Sn₂TeS₆ [P3̄1m] / r2SCAN+rVV10 shifted to the HSE06 gap / real part of the refractive index at 589 nm with the electric field perpendicular to c 4.72 / refractive index along the c axis at 589 nm 3.50
Am₂ReO₅ [I4/m] / r2SCAN shifted to the HSE06 gap / real part of the refractive index at 589 nm with the electric field perpendicular to c 3.41 / refractive index along the c axis at 589 nm 3.59